{"compound": "Ag2 Al2 Cu3", "space_group": "C2/m, No. 12", "method": "vdW-DF2", "DOS within ~0.2 eV of E_F [states/eV per atom]": 0.263}
{"compound": "Ge2 Hf1 Ni1", "space_group": "P4/nmm, No. 129", "method": "hybrid DFT (HSE06)", "DOS within ~0.4 eV of E_F [states/eV per atom]": 0.433}